Computed values

[HSE06] monoclinic PuIBr in #12: theoretical band-gap energy = 0.07 eV